We ran r²SCAN+rVV10 on La<sub>3</sub>SbN (P6<sub>3</sub>/mmc) and found that its colour CIELAB (L*) is 60, its colour CIELAB (a*) is 7, its colour CIELAB (b*) is -5 and its colour CIELAB (C*) is 8.

We ran r2SCAN on SrPd<sub>2</sub>InSn (P2<sub>1</sub>/m) and found that its resistivity times mean free path along worst axis is 21.3 ×10⁻¹⁶ Ω m².

When Rb<sub>3</sub>Ru<sub>2</sub>O<sub>6</sub> (R3) is calculated with r2SCAN, the mean Bader basin volume (Rb) is 25.8 Å³, the mean Bader basin volume (Ru) is 10.8 Å³ and the mean Bader basin volume (O) is 15.2 Å³.

We ran r²SCAN+rVV10 on RbZnUTe3 (P21/m) and found that its other spins edge below the valence band top is 1.64 eV and its other spins edge above the conduction band bottom is 0.07 eV.

When Ba<sub>3</sub>Cu<sub>2</sub>Ga<sub>3</sub> (C2/m) is calculated with r2SCAN, the nearest neighbours (Cu–Ga) is 2.44 Å, the nearest neighbours (Ba–Cu) is 3.13 Å and the nearest neighbours (Ba–Ga) is 3.46 Å.

When MgSb<sub>2</sub>H<sub>4</sub>F<sub>16</sub> (P-1) is calculated with HSE06, the calculated band gap is 7.54 eV.

We ran r²SCAN+rVV10 shifted to the HSE06 gap on Rb4Au2AsP (Amm2) and found that its refractive index at 589 nm (along a) is 3.38, its refractive index at 589 nm (along b) is 2.59 and its refractive index at 589 nm (along c) is 3.37.

We ran r2SCAN on Sr<sub>2</sub>Pd<sub>5</sub>Cu<sub>5</sub> (Pmmm) and found that its states at the Fermi level is 0.24 per eV per atom.

We ran r²SCAN+U on CaCuPu2O8 (Cmmm) and found that its energy above hull is 176 meV/atom and its density is 7.57 g/cm³.

We ran r2SCAN on K<sub>2</sub>Na<sub>2</sub>Sm<sub>4</sub>Nb<sub>2</sub>O<sub>13</sub> (C2/c) and found that its electrons per atom (filled shells, O 2p) is 4.9 and its band centre from the valence band top (filled shells, O 2p) is -1.72 eV.

We ran r2SCAN on BaCdAsF (P4/nmm) and found that its mean electron effective mass is 0.27 electron masses.

We ran r²SCAN+rVV10 shifted to the HSE06 gap on thallium calcium bromide (Cmcm) and found that its refractive index at long wavelengths is 1.97, its electronic permittivity is 3.90, its refractive index at 589 nm is 2.03, its birefringence at long wavelengths is 0.010, its birefringence at 589 nm is 0.011 and its Abbe number is 24.